Calculated properties

Crystal	Case	Functional	Remark	Result
AsGa	C_i, net spin 2 μB at charge 0 and 1 μB at charge -1	DD-r²SCAN	the spin is unsure	mass-weighted displacement ΔQ between charge states 0 and -1 6.25 amu^½ Å; largest atomic displacement between the 0 and -1 charge states 0.63 angstrom
rhombohedral AlLaO3	(Sr_La–Sr_La) defect complex, charge 0	r2SCAN	-	Bader charge of one O atom 1.8 Å from the defect center -1.59 e; Bader charge of one O atom 1.9 Å from the defect center -0.89 e; Bader charge of one O atom 2.0 Å from the defect center -1.57 e; Bader charge of one O atom 2.6 Å from the defect center -0.83 e; Bader charge of one Al atom 2.8 Å from the defect center 2.51 e; Bader charge of one O atom 3.1 Å from the defect center -1.57 e